Computed values

Calculations on Mn diffusing interstitially in hafnon (HfSiO₄) (path: the lowest for long-range travel along one line, charge +3) with DFT-PBEsol (remark: the supercell may bias an open shell's anisotropy; not checked against measurements) yield a ∂E_m/∂ε_biax in the (001) plane, tensile strain positive of -40 meV/% and a dE_m/dε (uniaxial stress ∥ [100], tensile ε > 0) of -19 meV/%.
With DFT (r2SCAN), we obtain for Ru diffusing interstitially in cubic Y₂O₃ [Ia-3] (path: the lowest for long-range travel, charge +1) (remark: a change of spin could lower the barrier; the supercell may bias an open shell's anisotropy; not checked against measurements) a minimum ∂E_m/∂ε_biax over orientations, (001) plane, tensile strain positive of -76 meV/%, a rate of change of the diffusion barrier with equibiaxial tensile strain in the (001) plane, highest value over orientations of 12 meV/%, a lowest (signed) strain coefficient of the migration energy among orientations, under uniaxial tension along [110] of -76 meV/% and a largest (most positive) strain coefficient of the migration energy among orientations, under uniaxial tension along [110] of 76 meV/%.
With hybrid DFT (HSE06), we obtain for Fe diffusing interstitially in rhombohedral perovskite LaAlO₃ (path: the lowest for long-range travel along one line, charge +3) (remark: rough, as the host's stress is far from linear; a rival form or path lies close; the supercell may bias an open shell's anisotropy; not checked against measurements) a ∂E_m/∂ε_biax in the (001) plane, tensile strain positive of -228 meV/%, a lowest (signed) strain coefficient of the migration energy among orientations, under uniaxial tension along [100] of -312 meV/% and a largest (most positive) strain coefficient of the migration energy among orientations, under uniaxial tension along [100] of 146 meV/%.